Simulation summary

compound	case	functional	E(ε) − E(0) [meV/atom]	⟨σ<sub>∥</sub>⟩ (tension positive) [GPa]
antiperovskite AlGd<sub>3</sub>C	-3.6% biaxial strain in (001), no Poisson relaxation	SevenNet-0 (machine-learned potential)	40.30	-8.318